Formula, Space group, Functional, Result
SrLaRhO₄, #107, r2SCAN, "electrons per atom (filled shells, O 2p) 5.0; band centre from the Fermi level (filled shells, O 2p) -4.11 eV"
LaNiIn, #12, r2SCAN, nearest neighbours (La–Ni) 2.64 Å; nearest neighbours (Ni–In) 2.65 Å
Ag₂FeSbO₆, #14, r2SCAN+U shifted to the HSE06 gap, calculated onset above band gap 0.08 eV; onset of direct absorption at 10 per μm 1.70 eV; direct absorption at 589 nm 32 per μm; efficiency of an ideal solar cell 0.5 μm thick by direct absorption 27.7 %
Ca₄Ta₂O₉, #14, r2SCAN, elastic constant (C44) 75.7 GPa; elastic constant (C55) 84.2 GPa; elastic constant (C66) 70.1 GPa; elastic constant (C15) 0.2 GPa; elastic constant (C25) 9.1 GPa; elastic constant (C35) 5.6 GPa
Rb₆AlSb₃, #11, r2SCAN+rVV10 shifted to the HSE06 gap, calculated onset above band gap 0.43 eV; onset of direct absorption at 10 per μm 1.78 eV; direct absorption at 589 nm 14 per μm; efficiency of an ideal solar cell 0.5 μm thick by direct absorption 21.0 %
CsGd₂Ag₃Se₅, #63, r2SCAN+rVV10, formation energy -1.31 eV/atom
Mg4Sn5, I4/mmm, r2SCAN, volume 24.2 Å³/atom
SrFeRhP2, I-4m2, r2SCAN, log moment slope with log volume 1.12; hydrostatic bulk modulus 73.1 GPa
Sr₂Pt₄ZnAl₃, #115, r2SCAN, mean Bader charge (Sr) 1.43 e; mean Bader charge (Pt) -2.17 e; mean Bader charge (Zn) 0.34 e; mean Bader charge (Al) 1.82 e
Cs5RuO4F2, Amm2, r2SCAN+rVV10, electron mass (along a) 23 m_e
CaLaAg4, F-43m, r2SCAN, reflectance (450 nm) 39 %; reflectance (550 nm) 65 %; reflectance (633 nm) 66 %; reflectance (650 nm) 67 %
Y₂Pt₃ZnGe₄, #115, r2SCAN, states at Fermi level with spin-orbit coupling 0.28 per eV per atom